Simulation summary

Calculations on rhombohedral Zn-Al compound ZnAl (R-3m, no. 166) with DFT (r2SCAN) yield a mass per unit volume of 5.03 g/cc, an E_compound − E_competing phases of 24 meV/atom, a cohesive energy of 2.51 eV/atom and a DOS at the Fermi level of 0.29 per eV per atom. Calculations on rhombohedral Sc3LuLi4C2O4 (R-3m, no. 166) with DFT (r2SCAN) yield a formation energy from the elements of -2.03 eV/atom. With r²SCAN+rVV10, we obtain for trigonal PdBi2GeSb2O12 (P312, no. 149) a rigidity modulus of 70 GPa and an elastic modulus (E) of 183 GPa. With DFT (r2SCAN), we obtain for a (211) slab of tetragonal tantalum niobium boride Ta2NbB2 (P4/mbm, no. 127) a work function φ of 3.99 eV. With DFT (r2SCAN), we obtain for trigonal Rb3ScP2O8 (P-3m1, no. 164) a formation energy from the elements of -2.76 eV/atom. With DFT (r2SCAN), we obtain for orthorhombic barium zinc oxide BaZn2O3 (Immm, no. 71) a formation energy from the elements of -2.03 eV/atom. Calculations on orthorhombic GaHg2MgCuTe5 (C222_1, no. 20) with r²SCAN+rVV10 yield a mass per unit volume of 6.37 g/cc, an E_compound − E_competing phases of 27 meV/atom and a cohesive energy of 2.67 eV/atom. Calculations on trigonal magnesium gallium titanium nitride Mg2GaTi9N12 (P-3m1, no. 164) with r²SCAN, for the best-conducting or the mean polarisation yield a lowest plasmon energy (best-conducting or mean polarization) of 2.00 eV. With DFT (r2SCAN), we obtain for cubic Sc-Ni-Ga compound Sc6Ni7Ga16 (Fm-3m, no. 225) a rigidity modulus of 49 GPa and an elastic modulus (E) of 130 GPa. Calculations on Ba2AuO4 (I4/mmm) with DFT (r2SCAN) yield a net spin moment of 0.00 μB per atom. With r²SCAN+rVV10, we obtain for a (11-21) slab of hexagonal platinum indium arsenide Pt3InAs (P-6m2, no. 187) a surface energy of 0.86 J/m^2. With DFT (r2SCAN), we obtain for orthorhombic calcium rhenium silicide CaRe4Si2 (Cmmm, no. 65) a formation energy from the elements of -0.30 eV/atom. Calculations on hexagonal Li-Ga compound LiGa2 (P6_3/mmc, no. 194) with phonons alone in r²SCAN, at 300 K yield an electronic mean free path ℓ at T = 300 K calculated with r²SCAN of 6.7 nm. With DFT (r2SCAN), we obtain for rhombohedral Ti6LiC5O2 (R-3m, no. 166) (spin-orbit: if heavy) a ρ_ph(300 K) along the best-conducting direction (r2SCAN, SOC-corrected where applicable) of 21.86 μΩ-cm, a r2SCAN electrical resistivity anisotropy ratio (max/min, including any SOC correction) of 51.13, a ρ_ph(77 K) from Ziman's formula (r2SCAN, with any SOC correction) of 1.37 μΩ-cm, a temperature coefficient of the phonon-limited resistivity at 300 K of 0.535 % per K, a r2SCAN Drude scattering time τ of electrons at 300 K, including any SOC correction of 17.1 fs and a bare plasma frequency from the r2SCAN functional, after any correction for spin-orbit effects of 2.97 eV. Calculations on tetragonal magnesium iodide MgI2 (P4_2/mnm, no. 136) with DFT (r2SCAN) yield a formation energy from the elements of -1.16 eV/atom. When MgI2 (P-3m1) is measured, the formation enthalpy is -1.24 eV/atom (298 K). With DFT (r2SCAN), we obtain for Hf3CoRh2Bi3 (I-4m2) a mean atomic volume of 20.9 Å^3/atom. Calculations on rhombohedral Sc3CaO2N2 (R-3m, no. 166) with DFT (r2SCAN) yield a formation energy from the elements of -2.74 eV/atom. With DFT (r2SCAN), we obtain for a (212) slab of tetragonal Pd-Cu-Sn compound Pd2CuSn (P4/mmm, no. 123) a work function φ of 4.56 eV. With r²SCAN+rVV10, we obtain for rhombohedral SnCuPdMg2Sb (R3m, no. 160) a width of the transparency window above the lowest plasmon of 0.00 eV, a hyperbolic bandwidth of 0.00 eV, a metric chroma (C*) of 34, a lightness in CIE L*a*b* colour space of 55, an a* of 32 and a CIE b* of -13. Calculations on triclinic Cs3NiO4 (P-1, no. 2) with r²SCAN+U yield a mean atomic volume of 23.9 Å^3/atom. Calculations on hexagonal Cu-Ag-Zn compound CuAg2Zn3 (P-62m, no. 189) with DFT (r2SCAN) yield a mass per unit volume of 9.02 g/cc, an E_compound − E_competing phases of 50 meV/atom, a cohesive energy of 2.36 eV/atom and a DOS at the Fermi level of 0.18 per eV per atom. Calculations on tetragonal calcium lead selenide Ca3PbSe4 (I4/mmm, no. 139) with r²SCAN+rVV10 yield a rigidity modulus of 34 GPa and an elastic modulus (E) of 84 GPa. With r²SCAN's bands fitted to HSE06's (with spin-orbit coupling), we obtain for orthorhombic bismuth aluminum telluride BiAlTe (Pnma, no. 62) (temperature: 600, bands: hse06, carriers: electrons, doping: 19) a bandgap of the input band structure (HSE06 with SOC) of 0.74 eV. Calculations on CuMgVO4(OH) (P212121) with DFT (r2SCAN) yield a mean atomic volume of 10.2 Å^3/atom. With DFT (r2SCAN), we obtain for orthorhombic W3Lu2O12 a calculated band gap of 5.12 eV. Calculations on Ba6HfO8 (Fm-3m) with DFT (r2SCAN) yield a mean atomic volume of 20.8 Å^3/atom. With DFT (PBEsol), we obtain for rhombohedral Y7LaSr8Te4S12 (R3m, no. 160) a mean atomic volume of 25.1 Å^3/atom. Calculations on rhombohedral K-Cd-Tl-Pb compound K6CdTl6Pb6 (R-3, no. 148) with DFT (r2SCAN) yield a mass per unit volume of 6.78 g/cc and a cohesive energy of 2.10 eV/atom. Calculations on cubic palladium sulfide Pd3S4 (Fd-3m, no. 227) with DFT (r2SCAN) yield a formation energy from the elements of -0.33 eV/atom. With r²SCAN+U, we obtain for FeCrO3 (R3c) a net spin moment of 0.00 μB per atom. Calculations on tetragonal bismuth titanium fluoride Bi8TiF6 (P42_12, no. 90) with DFT (r2SCAN) yield a mass per unit volume of 7.20 g/cc and a cohesive energy of 3.50 eV/atom. Calculations on Cs2TlAs3P4 (Pnma) with DD-r²SCANH with spin-orbit coupling yield a calculated band gap of 2.12 eV.